Computed values

Formula  Symmetry  Case  Method  Ionization energy [eV]
(100)-oriented orthorhombic zinc monoarsenide surface  Pbca  film 8.6 angstroms in thickness  SCAN  5.26